DFT results

According to HSE06 on r2SCAN geometries, an O atom (bonded to 4 In at 2.12 to 2.28 Å) in amorphous In-Ga-Zn oxide (In:Ga:Zn = 4:1:1) (defect-free, quenched sample 7) (remark: such values missed their lab check; a learned potential made the glass) has a NQCC C_Q for ¹⁷O of 2.14 MHz.

According to ωB97X-D3(BJ), the product complex of the gas-phase abstraction WCl6 + GeH3 → WCl5 + GeH3Cl (doublet) has a d(W–Cl) for the bond broken by the reaction of 2.65 Å, a Mayer bond order for the tungsten–chlorine bond that undergoes cleavage in the reaction of 0.38, a separation of the germanium and chlorine atoms between which the reaction forms a bond of 2.21 Å and a Ge-Cl Mayer bond order (bond formed by the reaction) of 0.81.

According to r2SCAN+rVV10, a single Sb adatom at a square-microfacet (A-type) step on the Rh(111) surface (remark: not checked against measurements; the slab's magnetism may be an artefact) has an energy change on adsorbing a free atom at the step's foot (negative if bound) of -5.806 eV.

According to LAK ΔSCF on r2SCAN geometries, an O atom (bonded to 3 Hf at 2.07 to 2.13 Å; 2.3 Å from the defect's centre; 3.7 Å into the monoclinic HfO2(010) from the electrode's outer plane) at an O vacancy (1.7 Å into the monoclinic HfO2(010) from the electrode's outer plane) in a stack of monoclinic HfO2(010) between Mo(110) electrodes with 5.6 more O per nm² (remark: atoms' shifts narrowly missed their lab check; one small model of the interface; the shift's zero is unsure by a few tenths of an eV) has a ΔBE(O 1s) vs. the defect-free m-HfO2(010) mean at 3–5.5 Å from the metal of -0.14 eV.

According to r2SCAN+rVV10, the etch step (*N)(*O)2SiF + HF(g) → (*N)(*O)SiF2 + *OH (HF breaking the Si-O back bond) on amorphous Si2N2O surface with 1.7 NH2/nm², 3.4 OH/nm² and 3.4 NH/nm² (Si site, starting neighbours F 1.59 Å, O 1.62 Å, O 1.62 Å, N 1.70 Å, the 1.62 Å bond breaks, 1.18 nm² surface cell) (remark: one patch of a glass that a learned potential made; one site of one small amorphous model; the surface is metastable, as it has a lower form) has an E_HOMO − E_vac of the slab before reaction of -6.01 eV, a lowest unoccupied level of the slab relative to the vacuum level before reaction of -1.52 eV, a change Δp in the outward component of the cell's electric dipole moment from the starting surface to the activated complex of -0.22 e Å and a partial atomic charge (Hirshfeld) of the reacting O in the transition structure of -0.18 e.

According to B2GP-PLYP-D3(BJ)//ωB97X-D3(BJ), the gas-phase ion-pair formation e⁻ + NbF5(OMe2) → NbF5⁻ + Me2O⁺ + e⁻ (remark: not checked against measurements) has a thermodynamic threshold energy at 0 K of 9.02 eV.

According to PBEsol ΔSCF on r2SCAN+rVV10 geometries, an O atom (bonded to H and C) of intact adsorbed HCOOH on clean (110)-oriented GaAs surface (θ = 0.74 nm⁻²) (remark: not checked against measurements; less sure, as electrons probably drifted into a level that the hole pulls down) has an O 1s binding energy shift relative to O bonded to H and C in gas-phase HCOOH of -1.77 eV.

At the TASK level, Zn-on-Al substitutional defect near the amorphous Al2O3/amorphous InGaZn4O7 heterointerface (distance to interface 2 = 1.9 Å, in a-Al2O3, O coordination number 5) (remark: one site in one model; one charge is only metastable; the glass itself may hold the carrier; not converged with the cell's size; the same calculation in HSE06 missed its lab check) shows a 0/-1 trap level above the valence band edge of amorphous InGaZn4O7 of -0.24 eV.